Simulation summary

| Crystal | Space group | Case | Method | Remark | Result |
|---|---|---|---|---|---|
| Ge3SiTe5 | P-3, No. 147 | - | PET-MAD, harmonic, on a structure that the potential relaxed and DFT didn't | - | lowest Γ-point optical phonon frequency from a machine-learned potential (negative if imaginary) 9 cm-1; highest Γ-point phonon frequency without LO-TO splitting (machine-learning potential) 463 cm-1; MLIP-predicted frequency of the softest cell-doubling mode (negative for an unstable mode) 5 cm-1; wavenumber of the largest imaginary mode from a machine-learned force field (written as negative, 0 if absent) 0 cm-1; maximum phonon frequency (machine-learning potential) 465 cm-1; average phonon frequency from a machine-learning interatomic potential 128 cm-1 |
| InW2N5 | Pbam, No. 55 | - | r²SCAN | - | volume per atom 15.1 Å³ per atom |
| Ti2VAl | Cmcm | (021) surface | r²SCAN | - | surface energy γ 2.11 J/m^2 |
| Cu2SiO4 | P42/nnm, No. 134 | - | r2SCAN+U | - | mass density 4.69 g cm⁻³; energy above the convex hull of competing phases 102 meV atom⁻¹ |
| Na2Mg6(CO3)7 | P-62c | - | HSE | - | volume per atom 9.6 Å³ per atom |
| Ag4NiTe4 | Pca21, No. 29 | - | r2SCAN+rVV10 | - | net magnetization 0.00 μB/atom |
| SrCaThPo4 | P2/m, No. 10 | - | r²SCAN | - | mass density 6.75 g cm⁻³; energy above the convex hull of competing phases 8 meV atom⁻¹; cohesive energy per atom 4.07 eV/atom |
| FeScAlCrTe6 | Cm, No. 8 | - | r2SCAN+rVV10 | - | net magnetization 0.00 μB/atom |
| Cu6ZnSn | Cmcm, No. 63 | - | r²SCAN | - | mass density 8.81 g cm⁻³; energy above the convex hull of competing phases 16 meV atom⁻¹; cohesive energy per atom 3.53 eV/atom; Fermi-level density of states 0.28 per eV per atom |
| NiTiTe4 | P-3m1 | - | r2SCAN+rVV10 | - | net magnetization 0.00 μB/atom |
| Rh4SbTe3 | P63/mmc, No. 194 | - | the RPA on the volume (on r2SCAN's orbitals) | - | RPA equilibrium volume 19.63 Å³ per atom |
| W6Ge | P4/nmm, No. 129 | - | r²SCAN | - | mass density 17.77 g cm⁻³; energy above the convex hull of competing phases 36 meV atom⁻¹; cohesive energy per atom 7.35 eV/atom; Fermi-level density of states 0.36 per eV per atom |
| NaGaCr2O4 | P21/m, No. 11 | - | r2SCAN+U | - | enthalpy of formation -1.92 eV/atom |
| VAsO5 | P1, No. 1 | (100) surface | r²SCAN | perhaps lowered by a distortion | surface energy γ 0.30 J/m^2 |
| CoBrF | Pmn21, No. 31 | (010) surface | r2SCAN+rVV10 | - | surface energy γ 0.12 J/m^2 |
| Ga2Mo4O9 | P-3c1, No. 165 | - | the RPA on the spins' coupling (on r2SCAN+U's orbitals) | - | E_AFM − E_FM (RPA) -475 meV per magnetic atom |
| OsSb2O6 | C2/c | - | r²SCAN | - | elastic shear modulus 70 GPa; Young's modulus E 170 GPa |
| Cu2Mg2ZnO5 | C2/m, No. 12 | - | r²SCAN | - | elastic shear modulus 76 GPa; Young's modulus E 196 GPa |
| Sc2WO5 | C2/m, No. 12 | - | r²SCAN | - | volume per atom 11.3 Å³ per atom |
| NiNb3S6 | P6322 | - | r²SCAN | - | maximum magnetic moment on an individual atom 1.21 μ_B; J_s 0.00 T; magnitude of the spin polarization at the Fermi level 0.00 %; lowest energy among non-FM spin configurations, referenced to FM -14 meV per magnetic atom |
| Y2MnNiSi2 | P21/m, No. 11 | - | r²SCAN | - | net magnetization 0.00 μB/atom |
| KMnMoO4F | Pna21, No. 33 | - | r²SCAN | - | net magnetization 0.00 μB/atom |
| NbFeBe4 | F-43m, No. 216 | - | r²SCAN | - | volume per atom 9.9 Å³ per atom |
| Sc6Ge | P21, No. 4 | - | r²SCAN | - | volume per atom 23.2 Å³ per atom |